We ran RPBE//r2SCAN+rVV10 on bis(cyclopentadienyl)dihydridomolybdenum adsorbed on bare W(110) surface (1.13 nm² surface unit cell) (remark: not checked against measurements; the adsorbed molecule has a nearly broken bond) and found that its adsorption energy for molecular (undissociated) adsorption, negative if favorable is -2.67 eV.

We ran DFT (PBEsol) on monolayer MoS2 with an adsorbed Ir_4 cluster (most stable configuration found, no reaction with the surface) (remark: the same calculation in r2SCAN+rVV10 missed its lab check) and found that its cluster binding energy per atom vs. separated adatoms on the surface (positive = bound) is 1.28 eV, its energy per atom relative to the bulk metal is 3.01 eV and its cluster binding energy per atom with respect to atoms in vacuum (> 0 if bound) is 5.36 eV.

When the gas-phase reaction [InCl2(SH)]2 → 2 InCl2(SH) is calculated with a collision-limit estimate on CCSD(T)//PBE0-D3(BJ) (remark: not checked against measurements), the common logarithm of an upper bound on the high-pressure-limit rate constant in s⁻¹ at 200 °C is 4.7, the common logarithm of an upper bound on the high-pressure-limit rate constant in s⁻¹ at 300 °C is 7.4 and the common logarithm of an upper bound on the high-pressure-limit rate constant in s⁻¹ at 400 °C is 9.4.

When the Au_Al defect in AlN (q = -2) is calculated with r2SCAN meta-GGA, the shortest Au–N interatomic distance is 2.21 Å and the Au–N distance (2nd to 4th nearest N atoms) is 2.27 Å.

When the MoCl2 + H channel of gas-phase MoHCl2 dissociation is calculated with PBE0-D3(BJ)//ωB97X-D3(BJ) (remark: not checked against measurements), the dissociation energy at 0 K is 2.38 eV.

We ran r2SCAN meta-GGA on the gallium vacancy at the mixed (a+c) threading dislocation in GaN [P6_3mc] (b = 1/3⟨11-23⟩, line direction [0001], slip plane (1-100), lowest-energy core found, one defect every 10.4 Å along the line) (remark: not checked against measurements; a neighbour fills the vacancy at the core or in the bulk) and found that its core-site defect level (+1/-1) above bulk E_v is 1.17 eV, its charge transition level ε(+1/0) in the bulk, relative to the VBM is 0.06 eV, its charge transition level ε(0/-1) in the bulk, relative to the VBM is 1.00 eV, its charge transition level ε(-1/-2) in the bulk, relative to the VBM is 1.33 eV and its charge transition level ε(-2/-3) in the bulk, relative to the VBM is 1.77 eV.

We ran B2GP-PLYP-D3(BJ)//ωB97X-D3(BJ) on the dipolar dissociation (DD) channel e⁻ + Si(O)H2 → O⁻ + [SiH2]⁺ + e⁻ (gas phase) (remark: not checked against measurements) and found that its thermochemical threshold at 0 K is 13.83 eV.

When the reaction Ge-O + HF → Ge-F + H-O of one molecule with one Ge-O bond in GeO2 glass (at one 1.76 Å bond picked as typical, with the attacked Ge bonded to O at 1.74, O at 1.76, O at 1.76 and O at 1.77 Å, and the leaving O to 2 Ge at an angle of 126° to the bond, in the product) is calculated with r2SCAN+rVV10 (remark: a learned potential made the glass; the attacked bond doesn't fully break), the partial charge of the attacked germanium from Bader analysis is 2.57 e, the Bader charge q(O) of the leaving atom is -1.27 e, the Bader charge q of the F from the incoming molecule is -0.75 e and the Bader charge on the transferred H atom is 0.67 e.

When the gas-phase dissociative ionization e⁻ + InMe2(OSiH3) → InMe(OSiH3) + CH3⁺ + 2 e⁻ is calculated with ωB97M-V//ωB97X-D3(BJ) (remark: not checked against measurements), the thermochemical threshold at 0 K is 12.42 eV.

When a Ga atom (neighbours O at 1.85, 1.85 and 1.87 Å; nearest metal Zn at 2.89 Å; 1.87 Å from the defect) with the most spin in its sphere at an O vacancy (charge +1; the missing O was bonded to 1 In, 1 Ga and 1 Zn; nearest metals Ga at 1.9 Å, Zn at 2.1 Å, Zn at 2.6 Å, In at 3.0 Å and Ga at 3.7 Å) in amorphous In-Ga-Zn-O (In:Ga:Zn = 2:1:2) is calculated with r2SCAN meta-GGA (remark: not checked against measurements; a learned potential made the glass; this method's Ga and In couplings were 30 to 70% too small in two measured radicals; the isotropic part lacks core polarization; this form is never the stable one in HSE06), the isotropic average Tr(A)/3 of the ⁶⁹Ga hyperfine tensor is 1576 MHz, the principal value of A(⁶⁹Ga) with the smallest magnitude is 1504 MHz, the principal ⁶⁹Ga hyperfine coupling constant of intermediate magnitude is 1508 MHz and the ⁶⁹Ga HFC tensor principal value of greatest magnitude is 1715 MHz.

We ran r2SCAN+rVV10 on Ag_3/Si(100)-p(2×2), clean, asymmetric dimers (lowest-energy structure lying parallel to the surface) (remark: may include a change of the surface itself) and found that its shortest intracluster Ag–Ag distance is 2.73 Å, its shortest adsorbate–Si(surface) distance is 2.49 Å, its overall charge state of the cluster from Bader charge analysis is 0.05 e, its net Hirshfeld spin moment of the cluster is 0.0 Bohr magnetons and its adhesion energy of the cluster to the support, without cluster relaxation energy (positive = attractive) is 6.03 eV.

When atomic Cl adsorbed on diamond(100)-(2×1), with one H on each dimer atom (θ = 0.99 nm⁻²) is calculated with HSE06-D3//r2SCAN+rVV10 (remark: not checked against measurements; the gap nearly closes, so it's sensitive to the cell and method), the adsorbate binding energy E_b (more negative = stronger binding) is -0.67 eV and the adsorption energy relative to ½ Cl2 is 0.64 eV.

When polar orthorhombic (Pca21) Hf0.5Zr0.5O2 with Ge on 6.25% of the cation sites ((001) film at +1% biaxial strain, one quasi-random Hf15Zr15Ge2O64 cell, single domain, axis 1 the long one and 3 along the polarization as counted from fluorite) is calculated with r2SCAN meta-GGA (remark: not checked against measurements), the C11 is 210 GPa, the C22 is 367 GPa, the C33 is 361 GPa, the C23 is 123 GPa, the C13 is 54 GPa and the C12 is 78 GPa.

We ran HSE06 hybrid DFT on the Vac_N defect in hexagonal BN (at the measured lattice, charge 0, spin 1/2, about Cs symmetry, nucleus: N with 3 B at 1.44 to 1.48 Å, 2.81 Å from the atom with the most spin, mean of 2 alike) and found that its ¹⁴N A-tensor eigenvalue of smallest magnitude is -1.43 MHz, its nitrogen-14 hyperfine interaction tensor eigenvalue with the middle absolute value is -2.06 MHz, its ¹⁴N hyperfine A-tensor eigenvalue with the largest absolute value is -2.37 MHz and its core-polarization correction to the ¹⁴N Fermi-contact hyperfine coupling is 0.06 MHz.

When a Zn atom (bonded to 4 O; 3.67 Å from the defect) at an O vacancy (charge 0; the missing O was bonded to 1 In, 2 Ga and 1 Zn; nearest metals Ga at 1.6 Å, In at 2.1 Å, Ga at 2.2 Å, Zn at 2.5 Å and Ga at 2.9 Å) in a-InGaZnO4 (low density, 4.75 g/cc) is calculated with r2SCAN meta-GGA (remark: not checked against measurements; a learned potential made the glass; with the core hole its sign may differ), the initial-state Zn 1s binding energy relative to the average for zinc in the defect-free film is -0.38 eV and the change in the atom's initial-state Zn 1s binding energy on introducing the defect is -0.20 eV.

When wurtzite AlN with In on 33.3% of the cation sites ((0001) film at +2% biaxial strain, one quasi-random Al32In16N48 cell, uniform polarization reversal through the layered hexagonal structure) is calculated with DFT (PBEsol) (remark: the same calculation in r2SCAN+rVV10 missed its lab check; real films switch at far lower fields), the intrinsic coercive field from the maximum slope of the switching path, forward is 29.8 MV/cm and the backward-switching intrinsic E_c, from the steepest gradient of the energy–polarization path is 30.3 MV/cm.